First-principles data

Q: What does PBEsol give for Ru2CoPtSi8 (space group R3m)?
A: The density is 6.528 g/cm³, the mean distance to the nearest neighbour is 2.372 Å, the lattice constant a is 3.802 Å, the lattice constant c is 41.51 Å and the mean distance from the Pt site to its 8 nearest neighbours is 2.497 Å.

Q: What does PBEsol give for CuAgMg (space group #74) (-2% uniaxial strain parallel to [010])?
A: The lattice constant a is 4.987 Å, the lattice constant b is 5.348 Å, the lattice constant c is 7.303 Å, the density is 6.675 g/cm³, the mean distance to the nearest neighbour is 2.680 Å and the shortest distance from Ag to its first shell of neighbours is 2.584 Å.

Q: What does PET-MAD-S 1.6 (machine-learned potential) give for Pd2NCl (space group P42)?
A: The energy of formation is 0.31 eV per atom.

Task: estimate the r²SCAN result for spinel CoFe2O4 (space group Fd-3m) (remark: doubtful).
Answer: density of states within about 0.4 eV of the Fermi level 0.402 states/eV per atom

In the lab, GeO2 (P3221) shows a band gap of 6.6 eV (hexagonal, quartz type).
Task: estimate the HSE06 result for alpha-quartz GeO2 (space group P3221).
Answer: computed smallest direct gap 5.394 eV

Q: What does MACE-MPA-0 (machine-learned potential) give for MoRuCN (space group #187)?
A: The elastic constant C44 is 49.79 GPa.

Q: What does PBE give for TiVO4 (space group P21/m) (-4.5% biaxial strain in the (100) plane, other dimensions held)?
A: The largest spin moment on one atom is 0.933 μB, the energy relative to the unstrained cell is 32.77 meV/atom and the mean in-plane stress, positive in tension is -6.633 GPa.

Q: What does PBE give for CsRbFe4As4 (space group C2/m) (spins ferromagnetic) (remark: doubtful: it includes the strain energy of another functional's geometry)?
A: The energy of formation is -0.24 eV per atom.

Q: What does GW (G0W0@PBE) give for ScInN$_2$ (space group #156) (at 9 GPa)?
A: The computed smallest direct gap is 1.577 eV.

Task: estimate the PBE+U result for Gd6Ir6As17 (space group I-43m).
Answer: lattice constant a 10.68 Å

Task: estimate the GFN1-xTB (tight binding) result for Al$_2$GaInP$_4$ (space group #156) (+3% (0001) biaxial strain, out-of-plane dimension fixed) (remark: without LO-TO splitting).
Answer: top optical phonon 371 cm⁻¹

Q: What does PET-OMat-S (machine-learned potential) give for a sheet of CdBrI (+0.8% biaxial strain in its plane) (remark: without LO-TO splitting)?
A: The top optical phonon is 149 cm⁻¹.